| Crystal | Symmetry | System | Theory | Result | measured |
|---|---|---|---|---|---|
| C<sub>6</sub>FeP<sub>6</sub>Sn<sub>2</sub> | P-31m | - | rVV10 | density 2.771 g/cm^3; average nearest-neighbor distance 1.807 Å; unit cell dimension a 7.637 Å; cell parameter along the c axis 6.540 Å; average nearest-neighbor distance at the 6-coordinate Sn site 2.903 Å | - |
| Ag<sub>7</sub>Cu | Fm-3m | +2% equibiaxial strain in (100) | r2SCAN | density 9.971 g/cm^3; average nearest-neighbor distance 2.820 Å; shortest center-to-vertex distance in the Ag coordination polyhedron 2.820 Å; d<sub>max</sub> from Ag to its first coordination shell 2.923 Å; (100) out-of-plane strain -1.607 % | - |
| Fe<sub>2</sub>Ga<sub>2</sub>Ir<sub>2</sub>NbZr | P-4m2 | - | PBEsol | density 11.90 g/cm^3; average nearest-neighbor distance 2.627 Å; unit cell dimension a 4.222 Å; cell parameter along the c axis 6.413 Å; average nearest-neighbor distance at the 8-coordinate Nb site 2.613 Å | - |
| BrInSe | P3m1 | - | r2SCAN+D3(BJ) | density 5.347 g/cm^3; average nearest-neighbor distance 2.727 Å; unit cell dimension a 3.947 Å; cell parameter along the c axis 6.300 Å; closest interatomic contact involving indium 2.634 Å | BrInSe (CdCl2 type, R-3m): density 5.11 g/cm³ (experimental density, not X-ray) |
| Ga<sub>3</sub>Ir<sub>2</sub>RuSc<sub>3</sub> | P-62m | - | PBEsol | density 9.467 g/cm^3; average nearest-neighbor distance 2.654 Å; unit cell dimension a 7.301 Å; cell parameter along the c axis 3.151 Å; average nearest-neighbor distance at the 9-coordinate Ir site 2.726 Å | - |
| Co<sub>2</sub>Cu<sub>2</sub>Pt | R-3m | - | PBEsol | density 12.16 g/cm^3; average nearest-neighbor distance 2.517 Å; unit cell dimension a 2.590 Å; cell parameter along the c axis 31.03 Å; average nearest-neighbor distance at the 12-coordinate Pt site 2.606 Å | - |
| AlCa<sub>2</sub>Si<sub>3</sub>Zn<sub>4</sub> | C222 | - | PBEsol | density 4.252 g/cm^3; average nearest-neighbor distance 2.586 Å; cell length b 10.95 Å; average nearest-neighbor distance at the 8-coordinate Si site 2.682 Å | - |
| ZnRhTe | F-43m | +1.2% biaxial strain in the (110) plane | r2SCAN | density 8.477 g/cm^3; average nearest-neighbor distance 2.652 Å; shortest center-to-vertex distance in the Rh coordination polyhedron 2.651 Å; d<sub>max</sub> from Rh to its first coordination shell 2.670 Å; (110) out-of-plane strain -1.698 % | - |